## thallium bismuth telluride (R-3m), carriers: electrons
HSE06 with spin-orbit coupling where it matters, at 300 K results
m*<sub>DOS</sub>,e (HSE06): 0.21 m_0

## AlGa<sub>2</sub>As<sub>3</sub> (Imm2), carriers: electrons
HSE06 with spin-orbit coupling where it matters, at 300 K results
m*<sub>DOS</sub>,e (HSE06): 0.09 m_0